Calculated properties

formula  space group  system  method  remark  result
single-layer MoS2 with an amorphous HfO2 overlayer  -  Mo atom (bonded to 5 S at 2.37 to 2.40 Å; 2.3 Å from the defect's centre; 3.0 Å into the monolayer MoS2 from the other interface) at an S vacancy (charge -2; spin moment 2 μB; 1.5 Å into the monolayer MoS2 from the interface) in a stack  HSE06 on HSE06+D3(BJ) geometries  one small model of the interface  Mo IAO charge (ground state) 0.31 e
freestanding ZrO2 membrane with (110) faces and 6 cation layers, derived from the tetragonal P42/nmc polymorph  -  Miller indices referred to a 3.6 × 3.6 × 5.2 Å cell, under +1.5% biaxial strain, clean surfaces, symmetry-constrained  r²SCAN+rVV10  not checked against measurements; keeps its phase only while its symmetry is held  E − E_min (E_min: lowest energy found for this film) 181 meV per cation
reaction SiH2Cl2* → SiH2Cl* + Cl* on Ni-terminated δ-Ni2Si(100) (axes b < a < c) precovered with 5.7 Cl per nm²  -  lateral cell area: 1.05 nm²  optB88-vdW//rev-vdW-DF2  not checked against measurements; the layer rearranges into a higher form than its reference, and a lower one may exist  ΔE_r (each adsorbed species calculated separately) -0.24 eV
amorphous In-Zn-O with In:Zn = 2:1  -  In atom (bonded to 5 O; 3.02 Å from the defect) at interstitial H (charge -1; as a hydroxyl; nearest metals In at 2.5 Å, Zn at 2.5 Å, In at 2.6 Å, In at 2.7 Å and In at 3.0 Å)  r2SCAN meta-GGA  not checked against measurements; a learned potential made the glass; it may ionize in a larger cell; metals trap two of the electrons, and in HSE06 such forms are almost never as stable as charge +1; without the cell's charged background, about 0.2 eV higher per unit of positive charge; with the core hole its sign may differ  initial-state In 1s core-level binding energy shift relative to the In average in the defect-free film 0.07 eV; initial-state contribution to the In 1s binding energy shift, referenced to the same atom with no defect present -0.09 eV
calcium difluoride  Fm-3m  Er replacing Ca (ErCa)  r2SCAN meta-GGA  -  number of unpaired spins in the +1 charge state (4f electrons not counted) 0.0; number of unpaired spins in the 0 charge state (4f electrons not counted) 1
dissociation of adsorbed SiCl2I2 into SiCl2I* and I* on Si-terminated Mo5Si3(110)  -  -  rev-vdW-DF2  this method missed its lab check; DFT didn't follow the whole path  barrier height from the adsorbed reactant to the transition state 0.14 eV; transition-state energy relative to the gas-phase reactant -0.64 eV
tantalum diboride  P6/mmm  Mg replacing Ta (MgTa)  PBEsol on r²SCAN geometries  not checked against measurements  solution energy of Mg relative to bulk Mg and bulk Ta 0.63 eV
cation-anion co-doped Hf0.5Zr0.5O2 (Sc on 6.25% of metal sites, H on 3.12% of anion sites) in the antipolar orthorhombic Pbca phase  -  fully relaxed, single Hf15Zr15Sc2O62H2 SQS  r²SCAN+rVV10  not checked against measurements  ΔE relative to the polar Pca2_1 phase -12.6 meV per formula unit
nickel disilicide  Fm-3m  H bound to the Si vacancy, hydrogen with 1 Ni and 1 Si in its coordination shell  r2SCAN meta-GGA  rough, from a coarse k-mesh  defect relaxation volume -6.7 Å^3
hafnium zirconate  Pc  complex of W replacing Hf and a Hf-site vacancy (WHf–VHf), polar orthorhombic phase, Hf and Zr in alternate (001) planes, charge -3, spin 1/2, about C1 symmetry, nucleus: Zr with 7 O at 2.03 to 2.26 Å, 3.42 Å from the atom with the most spin  HSE06 hybrid DFT  hardly checked against measurements for such a metal; the isotropic part is numerically unsure by about 3 MHz; the isotropic part lacks core polarization  a_iso(⁹¹Zr) -7.17 MHz
gas-phase ion-pair formation e⁻ + Fe(CO)4(PMe3) → Fe(CO)4⁻ + PMe3⁺ + e⁻  -  -  B2GP-PLYP-D3(BJ)//ωB97X-D3(BJ)  not checked against measurements; the double hybrid and the other functionals disagree; spin-contaminated  thermochemical threshold at 0 K 9.75 eV
interstitially incorporated W in amorphous GeS2  -  lowest-energy site per supercell, averaged over supercells  HSE06 on r²SCAN geometries  not checked against measurements; a learned potential made the glass; the guest binds to a flaw of the glass in some cells; inside a band  (+4/+2) CTL above the VBM -0.76 eV
HfO2  Pca21  Al on Hf's site next to N on O's site, charge +3, at a 3-fold site of O, C1 symmetry, local vibrational mode: the 2nd highest of 2, an asymmetric O-N-O stretch  RPBE at r²SCAN's lattice  its lab check passed, but had no case like this  harm. freq. 908 cm^-1
O2 adsorbed on bare TaC(100)  -  coverage 0.78 per nm², intact  r²SCAN+rVV10  this method missed its lab check; at best metastable, as a reacted form is lower in r2SCAN+rVV10  adsorption energy, defined as E(adsorbate/surface) − E(surface) − E(free adsorbate) -2.97 eV
a Ga dangling bond (backed by three N) with Si in place of the Ga near the interface of SiO2 on the polar faces of Al0.25Ga0.75N  -  0.5 Å into the Al0.25Ga0.75N from interface 1, the metal face, (0001), of Al0.25Ga0.75N against SiO2  HISS  one site in one model; a nearby site is lower; a lower state of another sort isn't counted; the same calculation in HSE06 missed its lab check  defect transition level (+2/+1) above E_V of Al0.25Ga0.75N 2.44 eV
bare tetragonal SrTiO3(001), SrO-ended  -  etch step PF3(g) → F (on 3 Sr and 1 Ti) + PF2 (on 1 O and 2 Sr), with the surface's Ti-O, Sr-O and Sr-O parted (PF3 breaking its P-F bond), 1.21 nm² cell  RPBE//r²SCAN+rVV10  not checked against measurements; the path starts from an adduct; the saddle covers only a later part of the step; the saddle may be that of another motion  energy barrier from the start of the reaction path -0.32 eV; transition-state energy relative to the separated reactants -2.36 eV; maximum energy climb along the reaction path, from any state to a later one 0.00 eV